Within PBEsol, intermetallic Ni4ZnAl in #12 is found to have an elastic Debye temperature of 431.9 K. Within r²SCAN, the (001) intermetallic CoNi5 surface in #10 (film thickness 18.0 Å) is found to have a net magnetic moment of 0.90 μB/atom. A neutral phosphorus monovacancy (site 3 of 8) in indium gallium aluminum phosphide In3GaAl4P8 in #156 (vs. pure elements, 48 atoms/cell) was studied in MACE-MPA-0+D3(BJ) (machine-learned potential), where its formation energy equals 1.44 eV. A substitutional tantalum dopant in ε-Fe (sublattice concentration 1/36) was studied in PBEsol (remark: doubtful: it relaxed to a cell whose proportions differ from the given one's by over 8%), where its density of states within about 0.4 eV of the Fermi level equals 1.262 states/eV per atom, its spin polarisation near the Fermi level equals -0.81 %, its net spin moment of the cell equals 0.351 μB and its largest spin moment on one atom equals 0.934 μB. Within PBEsol, a neutral In vacancy (site 2 of 5) in In8N3As5 in Pmm2 (32-atom cell) (remark: doubtful) is found to have a net spin moment of the cell of 0.433 μB and a largest spin moment on one atom of 0.119 μB. Within rVV10, a neutral F vacancy (site 2 of 2) in PdO2F2 in P-1 (30-atom cell) is found to have a net spin moment of the cell of 1 μB and a largest spin moment on one atom of 0.111 μB. Within PET-OMat-S (machine-learned potential), the (100) face of magnesium lanthanum rhodium germanide MgLaRhGe2 in #119 (film thickness 10.4 Å) is found to have a surface energy of 1.13 J/m2. Within r²SCAN, MgBePbGeP4 in #82 is found to have a volume of 21.4 Å³/atom. A neutral oxygen monovacancy in BaCdOSe in #186 (32-site supercell) was studied in HSE06, where its calculated widest gap near the Fermi level equals 1.483 eV and its calculated gap between filled and empty levels equals 1.483 eV. An antimony atom occupying a phosphorus lattice site (site 2 of 2) in zirconium phosphide ZrP in #160 (sublattice concentration 1/14) was studied in OFR2, where its density of states within about 0.4 eV of the Fermi level equals 0.344 states/eV per atom. Within PBEsol, a neutral magnesium monovacancy (site 2 of 3) in magnesium zinc oxide Mg5Zn3O8 in #10 (vs. pure elements, 32 atoms/cell) is found to have a formation energy of 8.16 eV. Within r²SCAN, the rubidium lithium zinc oxide RbLiZnO2 in #12 is found to have a mean electron effective mass of 0.36 m_e. Within PBEsol, Hg2SnSiAs4 in I-4 is found to have a lowest optical phonon at the zone centre (negative if imaginary) of 23.10 cm⁻¹. Within HSE06, the (110) intermetallic Co3CuAl4 surface in #123 (film thickness 4.0 Å) is found to have a calculated band gap of 0.00 eV. the (101) intermetallic Ag2Cu5 surface in #139 (film thickness 8.2 Å) was studied in HSE12s, where its density of states within about 0.2 eV of the Fermi level equals 0.260 states/eV per atom. Within PBEsol, a tin atom occupying a molybdenum lattice site in Mo2GaC MAX phase in #194 (sublattice concentration 1/16) is found to have a density of states within about 0.4 eV of the Fermi level of 0.595 states/eV per atom. Within LDA, neutral antisite copper on the calcium sublattice (3-fold site) in intermetallic SrCa2Cu2 in #9 (30-site supercell) is found to have a density of states within about 0.4 eV of the Fermi level of 0.606 states/eV per atom. Within rVV10, a sheet of Pd5SnSe2 in I4/mmm (2 layers) is found to have a cleavage energy of 0.63 J/m2. the (010) intermetallic CsRbTlBi surface in #44 (film thickness 15.7 Å) was studied in GAM, where its work function equals 2.33 eV. Within r2SCAN+SOC, the copper rhodium iodide Cu2RhI6 in #148 (remark: doubtful: it includes the strain energy of another functional's geometry) is found to have a formation energy of -0.36 eV/atom. A gallium atom occupying a boron lattice site in tantalum boride Ta3B2 in #127 (25% Ga doping) was studied in HSE06 (remark: doubtful: the average over energy may be far from the value at the Fermi level itself, and can even change the other way), where its density of states within about 0.4 eV of the Fermi level equals 0.263 states/eV per atom. The (11-20) face of calcium vanadium boride CaVB4 in #191 (film thickness 6.1 Å) was studied in HSE06, where its calculated band gap equals 0.00 eV. Within HSE06, a neutral V vacancy (site 3 of 3) in KV5S8 in C2/m (28-atom cell, from the pure elements) (remark: doubtful: it includes the strain energy of another functional's geometry) is found to have a formation energy of 5.22 eV. Within r²SCAN, the (10-10) intermetallic ZrCu2Ga surface in #194 (film thickness 3.6 Å) is found to have a density of states within about 0.2 eV of the Fermi level of 0.844 states/eV per atom. A calcium atom occupying a magnesium lattice site (7-fold site) in intermetallic Ba2Mg6Sn3 in #157 (sublattice concentration 1/18) was studied in AM05, where its density of states within about 0.4 eV of the Fermi level equals 0.397 states/eV per atom. Within LDA, the iron copper germanide FeCuGe4 in #69 is found to have a density of states within about 0.4 eV of the Fermi level of 0.390 states/eV per atom. Within SevenNet-0 (machine-learned potential), the rhodium platinum germanide RhPt2Ge4 in #12 (remark: without LO-TO splitting) is found to have a highest zone-center phonon frequency of 231 cm-1. Within r²SCAN, the (11-20) face of scandium silver telluride ScAgTe2 in #160 (film thickness 6.3 Å) is found to have a calculated band gap of 1.07 eV. intermetallic Ni2AuIn in #225 was studied in TPSS, where its reflectance at 589 nm equals 46.34 %, its refractive index at 589 nm equals 2.266, its extinction coefficient at 589 nm equals 2.495, its refractive index at 193 nm equals 1.365 and its extinction coefficient at 193 nm equals 2.022. An isolated sheet of cobalt chloride CoCl3 in #148 (number of layers: 1) was studied in HSE06, where its electron affinity equals 4.81 eV. Within HSE06, Sc8RuPtPd4Zn2 in #12 is found to have a density of states within about 0.4 eV of the Fermi level of 0.450 states/eV per atom and an energy of mixing from Sc4RuPd2Zn and Sc4PtPd2Zn in the R-3m structure of -4.382 meV/atom. Within rVV10, the cadmium tin oxide CdSn7O8 in #25 (remark: without LO-TO splitting) is found to have a highest zone-center phonon frequency of 467 cm-1.